Computed values

With transition-state theory on HSE06-D3(BJ)//r2SCAN+rVV10, we obtain for tetrakis(dimethylamido)hafnium adsorbed on a full inhibitor layer of 1-hexyne (bound by BuCCH + OH* → C6H9* + H2O; 5.0 per nm²) on amorphous HfO2 surface with an OH density of 6.7 nm⁻² (1.19 nm² supercell) (remark: not checked against measurements; one patch of a glass that a learned potential made; with estimated vibrations) an Arrhenius E_des for intact molecular desorption at 250 °C of 0.66 eV, a 150 °C rate constant for desorption as the intact molecule, as log10(k/s⁻¹) of 11.2 and a 250 °C rate constant for desorption as the intact molecule, as log10(k/s⁻¹) of 12.7.